DFT results

At the DD-RSH-CAM level, a W_Al center in AlGa7As8 (space group F-43m) (ordered alloy) shows a distance between W and its nearest neighbor As in the 0 charge state of 2.48 Å, a W dopant offset from the lattice site at q = 0 of 0.10 Å, a distance between W and its nearest neighbor As in the -1 charge state of 2.42 Å and a W dopant offset from the lattice site at q = -1 of 0.02 Å.